Simulation summary

crystal & space group & system & theory & result \\
\hline
epsilon-Co3N & - & - & rMS-RPBEl & DOS near EF (about ±0.4 eV) 0.939 states/eV per atom; DOS spin polarization near EF -46.28 %; maximum local spin moment 1.095 μ_B \\
IrCo4Al5 & Cmmm & neutral vacant Al site (next to 6 Al and 8 Co), 40-atom cell & DFT-LDA & DOS near EF (about ±0.4 eV) 0.391 states/eV per atom \\
MnAsS4 & - & sheet & BEEF-vdW & DOS near EF (about ±0.4 eV) 0.249 states/eV per atom; DOS spin polarization near EF -26.28 %; maximum local spin moment 2.527 μ_B \\
TiNbGa6 & P4/mmm & neutral Nb vacancy, 32-atom cell & HSE06 hybrid DFT & DOS near EF (about ±0.4 eV) 0.219 states/eV per atom \\